{"compound": "RuIn32As7P24", "space_group": "P1", "method": "HSEsol", "volume [A^3/atom]": 25.4}
{"compound": "Ca5Sb2Te2", "space_group": "Cmce", "method": "hybrid DFT (HSE06)", "net magnetization [μB/atom]": 0.00}
{"compound": "Gd7Ni2Te2", "space_group": "Imm2", "method": "r²SCAN+rVV10", "crystal density [g/cm³]": 8.26, "decomposition energy (negative if stable) [meV/atom]": 11, "cohesive energy per atom [eV atom⁻¹]": 4.79, "DOS(EF) [per eV per atom]": 0.77}
{"compound": "OsPt3Si4", "space_group": "Pm", "method": "DFT (r2SCAN)", "net magnetization [μB/atom]": 0.00}
{"compound": "gadolinium orthosilicate", "space_group": "Pnma", "method": "hybrid DFT (HSE06)", "calculated Eg (direct) [eV]": 6.14, "expt.": "Gd2SiO5 (monoclinic, P21/c): band gap = 5.95 eV (single crystal)"}
{"compound": "ZrSnTe4", "space_group": "Cmc2_1", "method": "DFT (r2SCAN)", "energy separation between the highest and second-highest valence bands at the VBM k-point [eV]": 0.48}
{"compound": "RbScO2", "space_group": "R-3m", "system": "(10-14) surface", "method": "DFT (r2SCAN)", "surface energy per unit area [J/m2]": 0.46}
{"compound": "MoCo2B4", "space_group": "Immm", "method": "DFT (r2SCAN)", "E_form [eV atom⁻¹]": -0.34}